At the vdW-DF-cx level, Li4Ta7Nb5O32 in P1 shows a LiNb3O8–LiTa3O8 mixing energy (P21/c endmembers as reference) of -0.627 meV/atom.